[r²SCAN] BiCd2O2(AsO4) [Cmc21]: Wulff shape flatness = 1.243, weighted surface energy of the Wulff shape = 0.66 J/m²
[r2SCAN+rVV10] Cd5TeSe4 [R3m]: Wulff shape flatness = 1, weighted surface energy of the Wulff shape = 0.434 J/m², Wadell sphericity of the Wulff polyhedron = 0.90
[r2SCAN+rVV10] Bi2GeO5 [#36]: Wulff shape flatness = 1.03
[r2SCAN+rVV10] Zn3Te2Se [Imm2]: Wulff shape flatness = 1.05
[r2SCAN+rVV10] Cu2CdGeTe2Se2 [#5]: Wulff shape flatness = 1.15, proportion of the equilibrium particle surface occupied by the dominant facet type = 19 %, weighted surface energy of the Wulff shape = 0.516 J/m²
[r2SCAN+rVV10] GaAlAsP [#160]: Wulff shape flatness = 1, weighted surface energy of the Wulff shape = 1.009 J/m²
[r2SCAN+rVV10] Zn2ScSbO6 [#146]: Wulff shape flatness = 1.07
[r²SCAN] CaZrSi2O7 [#5] (remark: with most of the surface rearranged): Wulff shape flatness = 1.09
[r2SCAN+rVV10] Cd5Se4S [R3m]: Wulff shape flatness = 1, weighted surface energy of the Wulff shape = 0.488 J/m², Wadell sphericity of the Wulff polyhedron = 0.90
[r²SCAN] Mg3WN4 [#31]: Wulff shape flatness = 1.17, weighted surface energy of the Wulff shape = 1.45 J/m²
[r²SCAN] Mg2VN3 [#36]: Wulff shape flatness = 1.21, proportion of the equilibrium particle surface occupied by the dominant facet type = 35 %, weighted surface energy of the Wulff shape = 1.693 J/m², formation energy of a 5-nanometer particle = -0.989 eV per atom
[r²SCAN] Sr2YNiPO3 [#129]: Wulff shape flatness = 1, area fraction of {001} facets in the Wulff shape = 1.6 %
[r2SCAN+rVV10] InGaAsP [R3m]: Wulff shape flatness = 1, weighted surface energy of the Wulff shape = 0.72 J/m²
[r2SCAN+rVV10] Cs3Hg6Bi [R3m]: Wulff shape flatness = 1.001, weighted surface energy of the Wulff shape = 0.30 J/m²
[r²SCAN] SrZrGe2O7 [#5] (remark: with most of the surface rearranged): Wulff shape flatness = 1.07
[r²SCAN] Bi6RuO12 [#2]: Wulff shape flatness = 1.09, proportion of the equilibrium particle surface occupied by the dominant facet type = 23 %, weighted surface energy of the Wulff shape = 0.352 J/m²
[r²SCAN] YInO3 [#185]: Wulff shape flatness = 1, weighted surface energy of the Wulff shape = 1.27 J/m²
[r2SCAN+rVV10] Ag2GeSeS2 [#36]: Wulff shape flatness = 1.155, proportion of the equilibrium particle surface occupied by the dominant facet type = 30 %, weighted surface energy of the Wulff shape = 0.39 J/m²